Compound, Symmetry, System, Method, Remark, Result
4H-SiC, P63mc, "Be on Si's site next to Ti on Si's site, on the hexagonal site of Si and the quasi-cubic site of Si, net spin 1 μB at charge -1 and 0 μB at charge -2", HISS, this method missed its lab check, (2-/-) level relative to the valence band maximum 1.38 eV; (2-/-) level's depth below the conduction band minimum 2.30 eV
single-layer WS₂, -, "one impact of a neutral 25 eV Ar atom, along the surface normal, projectile path 1.08 Å from S at the top and 1.12 Å from W 1.6 Å down from the top, 0 K slab, depths from the highest atom of the host, negative above it", r2SCAN molecular dynamics, "one trajectory, not a mean", instantaneous depth of the bombarding particle 67.4 fs into the trajectory -0.47 angstrom; instantaneous depth of the bombarding particle 85.5 fs into the trajectory -1.11 angstrom; instantaneous depth of the bombarding particle 100.3 fs into the trajectory -1.76 angstrom; instantaneous depth of the bombarding particle 127 fs into the trajectory -3.06 angstrom; instantaneous depth of the bombarding particle 140 fs into the trajectory -3.70 angstrom